Calculated properties

At the r2SCAN + SOC level, Ti2Fe3Sn (space group P63/mmc) shows a magnetic anisotropy constant of -0.058 MJ/m³ and a magnetic anisotropy energy of -0.011 meV per magnetic atom. According to r2SCAN+rVV10, Ba$_{12}$P$_5$N$_2$ (space group C2/m) has a nearest neighbours (Ba–N) of 2.74 Å and a nearest neighbours (Ba–P) of 3.21 Å. At the r²SCAN level, Zr3IrCu2Al3 (space group P-62m) shows a quadrupole coupling size (Ir) of 267 MHz and a highest NQR line (Ir) of 133 MHz. At the r²SCAN level, IrRuYP$_2$ (space group I-4m2) shows a field gradient Vzz (Ir) of 1.09 ×10²¹ V/m², a field gradient's asymmetry (Ir) of 0.00, a quadrupole coupling size (Ir) of 21.5 MHz and a highest NQR line (Ir) of 10.7 MHz. According to r2SCAN + SOC, Co$_8$NbMg$_3$ (space group P3m1) has a magnetic anisotropy constant of 0.78 MJ/m³, a magnetic anisotropy energy of 0.095 meV per magnetic atom, a magnetic anisotropy field of 2.2 T, a magnetic hardness parameter of 1.09 and a bound on the energy product of 164 kJ/m³. According to r2SCAN+rVV10, C$_{21}$H$_{18}$Si (space group P-1) has a mean Bader charge (C) of -0.17 e and a mean Bader charge (H) of 0.04 e. According to r2SCAN + SOC, NiVGe (space group Pnma) has a magnetic anisotropy constant of 0.027 MJ/m³ and a magnetic anisotropy energy of 0.0067 meV per magnetic atom. According to r2SCAN + SOC, Na4Mn3TiS8 (space group R-3m) has a magnetic anisotropy constant of 0.036 MJ/m³ and a magnetic anisotropy energy of 0.023 meV per magnetic atom. At the r2SCAN + SOC level, MgHf5Co6 (space group Immm) shows an orbital moments (spins along c, Mg) of -0.002 μB and an orbital moments (spins along b, Mg) of -0.002 μB. At the r²SCAN level, IrRhCa$_2$Ge$_4$ (space group Amm2) shows a field gradient's asymmetry (Rh) of 0.22, a field gradient Vzz (Ir) of -12.6 ×10²¹ V/m², a field gradient's asymmetry (Ir) of 0.61, a quadrupole coupling size (Ir) of 248 MHz and a highest NQR line (Ir) of 131 MHz. At the r2SCAN+U level, Mn$_8$AgLa$_7$O$_{23}$ (space group Pm) shows a formation energy of -2.80 eV per atom. According to r2SCAN with HSE06 band edges, W in an interstitial position (W$_\text{i}$) in trigonal yttrium oxyfluoride (at the defect's most favorable μ limit) (remark: further charges may be stable) has a formation energy with Fermi level at valence band top (charge 0) of 8.66 eV. According to r²SCAN, Os$_2$FeO$_8$ (space group P-3) has a spin wave stiffness of 795 meV Å² and an exchange stiffness of 4.0 pJ/m. According to HSE06, Ag in an interstitial position (Ag$_\text{i}$) in amorphous Al$_2$MgO$_4$ (arithmetic mean over sites) (remark: this method failed its lab check; a learned potential made the glass; the carrier often lies away from the defect) has a transition level above valence band (+3/+2) of 0.50 eV, a transition level below conduction band (+3/+2) of 4.67 eV, a transition level above valence band (+3/+1) of 0.40 eV and a transition level below conduction band (+3/+1) of 4.78 eV. According to r2SCAN + SOC, mobile electrons in C$_2$H$_3$KN$_8$O$_2$ (space group P-1) has a Seebeck coefficient at 300 K (doping 1e+21 per cm³) of -77 μV/K. According to r2SCAN+rVV10, RbMnUTe3 (space group P21/m) has an electrons per atom (filled shells, Rb 4p) of 6.0, a band centre from the valence band top (filled shells, Rb 4p) of -12.33 eV, an electrons per atom (filled shells, Mn 3d) of 5.4, a band centre from the valence band top (filled shells, Mn 3d) of -4.12 eV, an electrons per atom (filled shells, U 6d) of 2.2 and an electrons per atom (filled shells, U 5f) of 3.1. According to r2SCAN+rVV10 with HSE06 band edges, a S vacancy (V$_\text{S}$) in ScPSe$_3$S (space group P-1) (remark: further charges may be stable) has an emission width at 300 K (electron capture at charge +1) of 0.42 eV. At the r2SCAN + SOC level, Ir$_3$Co (space group Pmmn) shows an orbital moments (spins along a, Co) of 0.075 μB and an orbital moments (spins along b, Co) of 0.050 μB. According to HSE06 + SOC, ZrHfS$_6$ (space group Pm) has a undoped Seebeck coefficient (900 K) of -266 μV/K. At the r2SCAN+rVV10 with HSE06 band edges level, trigonal HfS$_2$(0001) on cubic CuCl(111)A shows a valence offset (film less substrate) of -0.78 eV and a conduction offset (film less substrate) of -1.30 eV. At the r2SCAN + SOC level, p-type carriers in hafnium pentatelluride (HfTe$_5$) (space group Cmcm) (remark: The undoped crystal's own electrons and holes change the coefficient by 10 μV/K or more up to 10¹⁹ per cm³ at 300 K, up to 10²⁰ at 600 K and up to 10²⁰ at 900 K, and the second set's often at heavier doping and lower temperature too. Those values, of which some even have their sign reversed, hang on the overlap, and on giving electrons and holes the same relaxation time. r2SCAN can close a real gap. HSE06 gives these bands a gap of 0.06 eV) shows a Seebeck coefficient at 900 K (doping 1e+18 per cm³) of -49 μV/K and a Seebeck coefficient at 900 K (doping 1e+19 per cm³) of -39 μV/K. At the r²SCAN level, Fe7CoN2 (space group Fm-3m) shows a bulk over shear modulus of 7.95, a transverse sound speed of 1.85 km/s, a mean sound speed of 2.11 km/s and a Debye temperature of 284 K. At the r2SCAN+rVV10 level, OsCs$_2$Cl$_5$F (space group I4mm) shows a field gradient Vzz (Os) of 30.1 ×10²¹ V/m² and a field gradient's asymmetry (Os) of 0.00. At the r²SCAN level, NiY$_2$P (space group P2$_1$/m) shows a volume of 20.4 Å³ per atom. At the r2SCAN+U+rVV10 shifted to the HSE06 gap level, NiRb$_2$Br$_2$Cl$_2$ (space group Cmmm) shows a refractive index at 589 nm (along a) of 1.79, a refractive index at 589 nm (along b) of 1.71 and a refractive index at 589 nm (along c) of 1.61. According to r²SCAN, CrB-type zirconium cobalt has a mean spins with what they induce (Co) of 0.53 μB. According to r2SCAN+rVV10, AuRbCl$_2$ (space group R-3m) has a field gradient Vzz (Au) of -39.7 ×10²¹ V/m² and a field gradient's asymmetry (Au) of 0.00. At the r2SCAN with HSE06 band edges level, a Mg-for-In substitution (Mg$_\text{In}$) in GaInCu$_2$O$_4$ (space group P-3m1) (at the defect's most favorable μ limit) (remark: further charges may be stable) shows a formation energy with Fermi level in mid gap of -0.07 eV. According to r²SCAN, IrLa$_2$SrO$_6$ (space group P2$_1$/c) has a sizes of spin moments (with spin-orbit coupling, Ir) of 0.09 μB. According to HSE06, Sc vacancy in Sc2GeSe4 (space group Fd-3m) (remark: further charges may be stable) has a transition level above valence band (0/-1) of 0.01 eV, a transition level below conduction band (0/-1) of 1.23 eV, a transition level above valence band (-1/-3) of 0.40 eV and a transition level below conduction band (-1/-3) of 0.84 eV. At the r²SCAN level, Au$_6$MgBa$_2$Si (space group R-3m) shows a field gradient Vzz (Au) of -20.8 ×10²¹ V/m², a field gradient's asymmetry (Au) of 0.40, a quadrupole coupling size (Au) of 275 MHz and a highest NQR line (Au) of 141 MHz. At the HSE06 + SOC level, holes in Sr(BrO3)2·H2O (space group C2/c) (remark: The holes are so heavy that they may hop rather than move in bands, which the calculation assumes) shows a highest power factor over relaxation time (300 K) of 8.9 ×10¹⁰ W/(m K² s), a highest power factor over relaxation time (600 K) of 10 ×10¹⁰ W/(m K² s) and a highest power factor over relaxation time (900 K) of 10 ×10¹⁰ W/(m K² s).